Simulation summary

Calculations on Lu2AgAuO4 in P2/m with r2SCAN yield an E_form of -2.5 eV per atom. With r2SCAN, we obtain for CuGaAlSbTe2 in Imm2 an E_form of -0.3 eV per atom. With r2SCAN+rVV10, we obtain for barium zinc silicide (Ba2ZnSi3) in P-6m2 an E_form of -0.4 eV per atom. Calculations on lanthanum cadmium sulfide (La2CdS4) in I-42d with r2SCAN+rVV10 yield an E_form of -2.0 eV per atom. Calculations on yttrium thorium sulfide (YThS2) in R-3m with PBEsol yield an E_form of -2.0 eV per atom. With PBEsol, we obtain for AuAsTe4 in C2/m an E_form of 0.0 eV per atom. With r2SCAN, we obtain for Li3PtH4 in P-3m1 an E_form of -0.4 eV per atom. With r2SCAN, we obtain for strontium tantalum nitride (SrTaN2) in R-3m an E_form of -1.2 eV per atom. Calculations on cadmium beryllium oxide (Cd2BeO3) in Cmc21 with HSE06 yield an E_form of -1.6 eV per atom. With r2SCAN, we obtain for CaIn2 in Imma an E_form of -0.5 eV per atom. With r2SCAN+rVV10, we obtain for sodium copper sulfide (Na3Cu4S4) in C2/m an E_form of -0.7 eV per atom. Calculations on Al4CrO5(OH)5 in Pnma with r2SCAN+rVV10 yield an E_form of -2.4 eV per atom.